When Cs2K2TiTe4 [No. 21] is calculated with r2SCAN (remark: doubtful), the mean electron mass is 6.20 m_e.

We ran vdW-DF3-opt1 on Na2Ca2PAs [No. 99] and found that its mean electron mass is 0.23 m_e.

When CaTl2O2 [No. 166] is calculated with rev-vdW-DF2 (remark: doubtful), the mean electron mass is 0.92 m_e.

When LiSnGaF6 [No. 149] is calculated with mBEEF, the mean electron mass is 0.67 m_e.

When Be3Mg5S6Se2 [No. 156] is calculated with AK13 (remark: doubtful), the mean electron mass is 0.65 m_e.

When CaZnHf2O6 [No. 44] is calculated with LDA, the mean electron mass is 0.45 m_e.

We ran HSE06 on Ga5PAs2Sb2 [Imm2] and found that its mean electron mass is 0.06 m_e.

We ran r2SCAN on RbKS5 [No. 8] and found that its mean electron mass is 0.94 m_e.

When LaHfSbO6 [No. 149] is calculated with AM05, the mean electron mass is 0.56 m_e.

When BeZnCd2S4 [No. 111] is calculated with TASK, the mean electron mass is 0.26 m_e.

We ran PBEsol on Rb2CsTeH [P4/mmm] and found that its mean electron mass is 0.41 m_e.

We ran r2SCAN on SrSbAsO6 [P312] and found that its mean electron mass is 0.43 m_e.

We ran HSE06 on CaCdO2 [No. 152] and found that its mean electron mass is 0.38 m_e.

We ran PBEsol on KSrP [No. 216] and found that its mean electron mass is 0.23 m_e.

We ran HSE03 on LiNbOsSi [No. 216] and found that its mean electron mass is 0.31 m_e.

We ran LDA on Ga2SeTe2 [No. 9] and found that its mean electron mass is 0.14 m_e.

When NaCaInF6 [P3] is calculated with PBEsol, the mean electron mass is 0.56 m_e.

We ran r2SCAN on Sr3Y4O9 [R3] and found that its mean electron mass is 0.46 m_e.

When Sc3SbSe2Te4 [No. 160] is calculated with r²SCAN+D3(BJ), the mean electron mass is 0.81 m_e.

When CdZn7S5Se3 [No. 156] is calculated with PBEsol, the mean electron mass is 0.13 m_e.

We ran PBEsol on Mg2Cd3Se3S2 [No. 8] and found that its mean electron mass is 0.14 m_e.

We ran r²SCAN+D3(BJ) on Mg2Cd2Zn2SeS5 [P1] and found that its mean electron mass is 0.21 m_e.

When CrAlCl6 [No. 148] is calculated with r2SCAN, the mean electron mass is 2.52 m_e.

We ran r²SCAN+D4 on BaSrZn2O4 [Pmn21] and found that its mean electron mass is 0.34 m_e.